Computed values

With DFT (PBEsol), we obtain for ScNiCuSn (F-43m, No. 216) a reflectivity R(λ = 589 nm) of 48.29 %, an imaginary part of the refractive index at 589 nm of 2.680, a refractive index n (λ = 193 nm) of 1.481 and an imaginary part of the refractive index at 193 nm of 2.510.
Calculations on an ultrathin sheet of InGa2Te3 (Cm, No. 8) (1 monolayer) with HSE06+D3(BJ) yield an electron effective mass of 0.28 m₀.
Calculations on ZnCd3Te4 (P1) with bond-order (force field) yield a volume of 40 A^3/atom.
Calculations on a zinc substitutional on platinum in Mg6Rh2Pt (P-3m1, No. 164) (1 of 4 replaced) with HSE06 hybrid DFT yield a substitutional energy of 2.3 eV.
With r2SCAN meta-GGA, we obtain for an aluminum substitutional on tin in Pd8AuSn2 (P-1, No. 2) (1 of 6 replaced) a substitutional energy of -0.8 eV.
With r2SCAN+SOC, we obtain for the Mo5Ag (100) surface (P2/m, No. 10) (8.0 Å thick film) (remark: doubtful: it includes the strain energy of another functional's geometry) a surface energy of 2.9 J m-2.
With rVV10, we obtain for a nitrogen substitutional on sulfur (site 1 of 3) in Sc2Sb2S3Se3 (R3m, No. 160) (1 of 12 replaced) (remark: doubtful) a substitutional energy of 2.5 eV.
With HISS, we obtain for a palladium substitutional on iron in FeIr3 (P4/mmm, No. 123) (1 of 8 replaced) a density of electronic states g(E) within roughly 0.4 eV on either side of the Fermi level of 0.624 states/eV per atom, a spin polarization around the Fermi energy of -1.21 % and a maximum local spin moment of 3.765 μB.
With HSE06+D3(BJ), we obtain for Nb2MoVS8 (P-6m2, No. 187) a density of electronic states g(E) within roughly 0.4 eV on either side of the Fermi level of 0.161 states/eV per atom, a spin polarization around the Fermi energy of -49.50 %, a VRH shear modulus G of 39.62 GPa, an E_VRH of 98.57 GPa, a C11 of 203.8 GPa and a C12 of 64.18 GPa.
With HSE06 hybrid DFT, we obtain for the MnRhP (010) surface (Pnma, No. 62) (5.4 Å thick film) (remark: doubtful: the result may owe much to the strain of another method's geometry) a maximum local spin moment of 3.996 μB.
Calculations on the Tl4InBr5 (110) surface (I4/m, No. 87) (7.3 Å thick film) with r2SCAN meta-GGA yield a CBM depth below vacuum of 2.5 eV.
With SevenNet-l3i5 (machine-learned potential), we obtain for Y2Ni2Cu3 (C2/m, No. 12) (remark: without LO-TO splitting) a highest optical phonon frequency at Γ of 201 1/cm.
Calculations on a cadmium substitutional on gold in TaFe4Au (F-43m, No. 216) (1 of 4 replaced) with r2SCAN meta-GGA yield a density of electronic states g(E) within roughly 0.4 eV on either side of the Fermi level of 0.719 states/eV per atom, a spin polarization around the Fermi energy of -35.62 %, a total spin magnetic moment of the cell of 34.92 μB and a maximum local spin moment of 2.529 μB.
Calculations on HfZr3Co4Ni4Zn4 (P-43m, No. 215) with MS-B86bl yield a calculated E_g of 0.0 eV.
Calculations on an ultrathin sheet of InSnTe (R-3m, No. 166) (2 layers thick) with DFT-LDA yield an ionization energy of 5.0 eV.
With DFT (PBEsol), we obtain for the (100) surface of InGa4Sb5 (Imm2) (4.4 Å film) an ionization energy of 4.9 eV.
Calculations on the (110) surface of MoCo2Al (Fm-3m) (6.2 Å film) with PBEsol+DMFT yield a highest long-lived on-site d-electron moment in the paramagnetic (PM) phase of 0.457 μB, a max. d-shell μ_inst of 1.853 μB and a quasiparticle mass renormalization of 1.570.
Calculations on the Ca2C2At (010) surface (C2/c, No. 15) (8.5 Å thick film) with DFT (PBEsol) yield a density of electronic states g(E) within roughly 0.2 eV on either side of the Fermi level of 0.341 states/eV per atom.
With PET-OMat-S (machine-learned potential), we obtain for neutral titanium on the nickel site (site 4 of 4) in TiNi9Sb2 (P4/mmm, No. 123) (48 atoms per supercell, pure elements as reference) an E_form of 0.2 eV.
With r2SCAN-L, we obtain for neutral interstitial nitrogen in Sc3AgIn2 (P4/mmm, No. 123) (calculated in a cell of 24 atoms) a density of electronic states g(E) within roughly 0.4 eV on either side of the Fermi level of 0.725 states/eV per atom.
With r2SCAN meta-GGA, we obtain for the Pd2Au3In8 (010) surface (Cmmm, No. 65) (13.0 Å thick film) (remark: doubtful) a density of electronic states g(E) within roughly 0.2 eV on either side of the Fermi level of 0.389 states/eV per atom.
With AM05, we obtain for the (010) surface of P4N6O (Pnnm) (10.3 Å film) an ionization energy of 6.3 eV.
With r2SCAN meta-GGA, we obtain for TiMoN (P4/nmm, No. 129) a cell parameter a of 3.057 Å and a lattice parameter c of 7.603 Å.
With DFT (PBEsol), we obtain for Ir2CoAl4 (R-3m, No. 166) a density of electronic states g(E) within roughly 0.4 eV on either side of the Fermi level of 0.541 states/eV per atom.
Calculations on Ga2Al2BP5 (Cm, No. 8) with GFN1-xTB (tight binding) yield an incompressibility of 79 GPa.
Calculations on neutral interstitial hydrogen in WMo2Se2Te4 (P-6m2, No. 187) (calculated in a cell of 36 atoms) with HSE06 hybrid DFT (remark: doubtful) yield a total spin magnetic moment of the cell of 1 μB.
With r2SCAN meta-GGA, we obtain for a selenium substitutional on bromine in lithium bromide (LiBr) (P4_2/mnm, No. 136) (1 of 16 replaced) a substitutional energy of 2.9 eV.
With HSE06 hybrid DFT, we obtain for the (0001) surface of RhPt2Ga2 (P-3m1) (10.4 Å film) (remark: doubtful: it includes the strain energy of another functional's geometry) a surface energy of 1.4 J m-2.
Calculations on a neutral yttrium vacancy defect (9-fold site) in Y2I3 (C2/m, No. 12) (calculated in a cell of 30 atoms) with PBEsol+SOC yield a total spin magnetic moment of the cell of 2.999 μB, a maximum local spin moment of 0.549 μB and a magnitude of the largest atomic orbital magnetic moment of 0.016 μB.
Calculations on ZrTa3Ga2 (Fmm2, No. 42) with DFT (PBEsol) yield a Debye temperature from elastic constants of 385.7 K.
Calculations on the CaZrV2O8 (100) surface (I-4m2, No. 119) (7.0 Å thick film) with HSE06 hybrid DFT yield a surface energy of 0.4 J m-2.
Calculations on Mg substituting for Au in CaAuBi (Cmc21) (1 in 8) with r2SCAN meta-GGA yield a substitutional energy of 0.7 eV.